First-principles data

formula  case  functional  remark  shortest Mo–Ir interatomic distance involving the solute [Å]  Bader charge of the Mo solute [e]  site volume of the Mo solute from Voronoi tessellation [Å³]
molybdenum at the coincidence-lattice interface of iridium (111) with the tantalum-terminated (0001) face of WC-type TaN  most stable solute position, Γ = 1/1.02 atoms/nm², 16:13 interface supercell, twisted by 13.9°, TaN lattice strained 2.7% and 2.7%  r2SCAN  an idealized interface, with no sites tried inside the TaN  2.68  1.21  14.1